First-principles data

1. H2O + F → HF + OH reaction with all species adsorbed on Mo(321): harmonic transition-state theory on rev-vdW-DF2 (remark: this method missed its lab check on barriers) log10 of the forward rate constant in s⁻¹ (200 °C, per site at unit coverages) 6.3, log10 of the forward rate constant in s⁻¹ (300 °C, per site at unit coverages) 7.3, log10 of the forward rate constant in s⁻¹ (400 °C, per site at unit coverages) 8.0, log10 of the backward rate constant in s⁻¹ (300 °C, per site at unit coverages) 10.3
2. CCH2CH2CO + O → CCHCH2CO + OH reaction with all species adsorbed on Ru(0001): harmonic transition-state theory on optB88-vdW//rev-vdW-DF2 (remark: the same calculation in rev-vdW-DF2 missed its lab check on barriers) log10 of the forward rate constant in s⁻¹ (200 °C, per site at unit coverages) -3.6, log10 of the forward rate constant in s⁻¹ (300 °C, per site at unit coverages) -0.7, log10 of the forward rate constant in s⁻¹ (400 °C, per site at unit coverages) 1.3, log10 of the backward rate constant in s⁻¹ (300 °C, per site at unit coverages) 5.1